Simulation summary

Q: What does ωB97M-V//r²SCAN+rVV10 give for Hf(NO3)4 adsorbed on a full inhibitor layer of butanethiol (bound by BuSH + OH* → C4H9S* + H2O; 3.3 per nm²), less one molecule per cell, on a-HfO2 slab with 6.7 surface OH per nm² (simulation cell cross-section 1.19 nm²) (remark: not checked against measurements; one patch of a glass that a learned potential made)?
A: The molecular adsorption energy (negative if bound) is -1.80 eV.

Task: estimate the ωB97M-V//r²SCAN+rVV10 result for the reaction Ru(tmm)(CO)3 → Ru(tmm)(CO)2* + CO (Ru(tmm)(CO)3 = tricarbonyl(trimethylenemethane)ruthenium) at a full inhibitor layer of (dimethylamino)trimethylsilane (bound by SiMe3(NMe2) + H* → SiC3H9* + C2H7N; 2.5 per nm²) on α-cristobalite SiO2(101) with 4.9 Q³ silanols per nm² (simulation cell cross-section 1.63 nm²) (remark: not checked against measurements).
Answer: transition-state energy (relative to the separated reactants) 1.87 eV, activation barrier (from the adsorbed state) 2.39 eV, shift of the transition-state energy by the inhibitor (inhibited less uninhibited surface, each at its best site) 0.85 eV, reaction energy (from the separated reactants to the adsorbed products) 1.32 eV and reaction energy (from the separated reactants to the separated products) 1.38 eV

Task: estimate the optB88-vdW//r²SCAN+rVV10 result for the reaction [C2H5S]* + Mo(CO)6 → [C2H5S]Mo(CO)5* + CO at a full inhibitor layer of ethanethiol (bound by EtSH → C2H5S* + ½ H2; 5.0 per nm²) on bare TiN(100) (1.78 nm² cell) (remark: not checked against measurements; an unconfirmed saddle; other bonds change too).
Answer: transition-state energy (relative to the separated reactants) 1.03 eV

Task: estimate the transition-state theory on optB88-vdW//r²SCAN+rVV10 result for the reaction Ru(EtCp)2 → C14H17Ru* + H* (by C-H scission, on the surface's metal atoms; Ru(EtCp)2 = bis(ethylcyclopentadienyl)ruthenium) at a full inhibitor layer of butanethiol (bound by BuSH → C4H9S* + ½ H2; 5.7 per nm²), less one molecule per cell, on Ru(0001) with a (2×2) overlayer of 0.25 ML O in hcp hollow sites (10 Pa gas pressure, 1.76 nm² cell) (remark: not checked against measurements; an unconfirmed saddle; the reference layer relaxed to a lower form; with estimated vibrations).
Answer: Arrhenius activation energy of the reaction from the adsorbed state (250 °C) 1.78 eV, log10 of the rate constant of the reaction from the adsorbed state in s⁻¹ (250 °C) -3.1 and log10 of the reaction probability per collision (250 °C) -14.8